Calculated properties

We ran DFT-r2SCAN on Na3AuSe2 [R-3c] and found that its volume per atom is 26 Å³ per atom.